| Crystal | Symmetry | System | Method | Remark | Result |
|---|---|---|---|---|---|
| orthorhombic Ge2Se | Cmcm | under 2 GPa | DFT (LDA) | - | density of states within about 0.2 eV of the Fermi level 0.068 states/eV per atom |
| orthorhombic Ti3C | Immm | - | hybrid DFT (HSE06) | - | density of states within about 0.2 eV of the Fermi level 0.595 states/eV per atom; mean Fermi velocity 3.579 10⁵ m/s |
| trigonal LaYGa2In2 | P-3m1 | - | WC | - | density of states within about 0.2 eV of the Fermi level 0.501 states/eV per atom |
| MnCu5 | Cmmm | - | DFT (LDA) | - | density of states within about 0.2 eV of the Fermi level 0.498 states/eV per atom; spin polarisation near the Fermi level -45.15 %; largest spin moment on one atom 3.413 μB |
| trigonal HfNb2TaN4 | P3m1 | - | MS0 | - | density of states within about 0.2 eV of the Fermi level 0.175 states/eV per atom |
| MgSc3O | Pmmm | - | hybrid DFT (HSE06) | - | density of states within about 0.2 eV of the Fermi level 0.477 states/eV per atom; shear modulus (Hill average) 49.91 GPa; Young's modulus (Hill average) 123.4 GPa; Poisson's ratio (Hill average) 0.236; longitudinal speed of sound in a polycrystal 6.794 km/s; transverse speed of sound in a polycrystal 3.991 km/s |
| monoclinic CuCo3Pt2 | P2/m | - | AM05 | - | density of states within about 0.2 eV of the Fermi level 1.223 states/eV per atom; spin polarisation near the Fermi level -67.05 %; largest spin moment on one atom 1.743 μB |
| hexagonal Fe3Ni3Sb2As | P-6 | - | r²SCAN+rVV10 | not the ground state | density of states within about 0.2 eV of the Fermi level 0.633 states/eV per atom; spin polarisation near the Fermi level -27.12 %; largest spin moment on one atom 2.890 μB |
| tetragonal Rh2CdIn | P4/mmm | - | DFT (PBEsol) | - | density of states within about 0.2 eV of the Fermi level 0.355 states/eV per atom; mean Fermi velocity 5.636 10⁵ m/s; shear modulus (Hill average) 70.33 GPa; Young's modulus (Hill average) 185.3 GPa; elastic constant C11 226.3 GPa; elastic constant C12 142.5 GPa |
| cubic Ta | Pm-3n | - | r²SCAN-L | - | density of states within about 0.2 eV of the Fermi level 0.828 states/eV per atom |
| cubic VRu2Hg | Fm-3m | under 10 GPa | HISS+SOC | - | density of states within about 0.2 eV of the Fermi level 0.873 states/eV per atom; mean Fermi velocity 3.079 10⁵ m/s |
| orthorhombic Mo2Ru3Cu2Rh | Amm2 | - | DFT (PBEsol) | - | density of states within about 0.2 eV of the Fermi level 0.707 states/eV per atom; shear modulus (Hill average) 121.1 GPa; Young's modulus (Hill average) 317.8 GPa; Poisson's ratio (Hill average) 0.312; longitudinal speed of sound in a polycrystal 6.273 km/s; transverse speed of sound in a polycrystal 3.280 km/s |